methylated amorphous SiO2 with 2.8 × 10¹⁴ Si-CH3/cm² and 1.4 × 10¹⁴ OH/cm² (SiOCH model), tricarbonyl(trimethylenemethane)ruthenium adsorbed on a full inhibitor layer of octylphosphonic acid (bound by OctPO3H2 + OH* → PC8H18O3* + H2O; 0.7 per nm²), 1.45 nm² cell, gas at 10 Pa
functional: transition-state theory on HSE06-D3(BJ)//r2SCAN+rVV10
remark: not checked against measurements; one patch of a glass that a learned potential made; the slab may have a lower form; with estimated vibrations
log10 of the equilibrium site occupancy (fraction of sites) by the intact molecule at 250 °C, neglecting reactions: -7.5